Computed values

Within DFT-HSE06, a neutral Pd vacancy (site 3 of 3) in Y<sub>2</sub>Pd<sub>4</sub>GaSn<sub>3</sub> (P-4m2, no. 115) (30-atom cell) is found to have a near-Fermi-level density of states (DOS, window half-width ≈ 0.4 eV) of 0.435 states/eV per atom.
Within PET-OMat-S (machine-learned potential), Mo3Cr4 (I4/mmm) is found to have a ΔE<sub>f</sub> of 0.1 eV per atom.